Computed values

ordered WS1.4Se0.6, nitrogen-for-sulfur substitution (N_S) (site 3 of 7) in a sheet, 1 in 14 by PBEsol (remark: doubtful) → WF 5.2 eV
YPd4P2 [P42/mnm], neutral P vacancy, 28-atom cell by PBEsol → average DOS within approximately ±0.4 eV of the Fermi level 0.561 states/eV per atom
rhombohedral CdSnSeTe [R3m, no. 160], two-dimensional structure, 4 layers by rev-vdW-DF2 → average DOS within approximately ±0.2 eV of the Fermi level 0.136 states/eV per atom
trigonal ordered PtS0.8Se1.2 [P3m1, no. 156], neutral lithium interstitial defect (Li_i), 60-atom cell, from the pure elements by rVV10 → E_f -1.1 eV
Y4N2BrCl5 [Cm] by PBEsol → formation energy from the elements -2.2 eV atom⁻¹
orthorhombic FeCo2Ni5 [Cmmm, no. 65] by r²SCAN → calculated bandgap 0.0 eV
Ta4Nb4Cr12CoNi3 [C2/m] by SevenNet-l3i5 (machine-learned potential) → VRH shear modulus G 63.89 GPa, Young's modulus E in the Hill approximation 174.0 GPa, maximum phonon frequency at Γ (simulation cell) 348.6 cm-1, TaNbCr3Co–TaNbCr3Ni mixing energy (P2/m endmembers as reference) 0.982 meV/atom, Poisson's ratio (Voigt–Reuss–Hill average) 0.362, isotropic aggregate VP 5.467 km s⁻¹
cubic Sn6SiO8 [F-43m, no. 216] by MACE-MPA-0 (machine-learned potential) → formation energy from the elements -1.7 eV atom⁻¹